Calculated properties

r2SCAN+rVV10 run on fluorinated β-Ga₂O₃ (010) surface with an F coverage of 11.6 nm⁻², top Ga atom (originally bonded to 3 F and 2 O) carrying 2 OH (the surface has 2 F fewer), simulation cell with a 1.37 nm² cross-section parallel to the surface (remark: the surface is metastable, as it has a lower form) finished: Bader charge of the Ga atom = 2.04 e, total Bader charge of the ligands = -1.23 e, outward displacement of the Ga atom = 0.02 Å, length of the Ga atom's shortest bond to the surface = 1.86 Å, number of the Ga atom's remaining bonds to the surface = 3
r2SCAN+rVV10 run on GaF3(01-12) at its fivefold site, top Ga atom (originally bonded to 5 F) carrying 2 CH3 (the surface has 2 F fewer), 2.01 nm² cell (remark: a state may be metastable) finished: Bader charge of the Ga atom = 1.63 e, total Bader charge of the ligands = -0.54 e, outward displacement of the Ga atom = 1.33 Å, length of the Ga atom's shortest bond to the surface = 1.94 Å, number of the Ga atom's remaining bonds to the surface = 2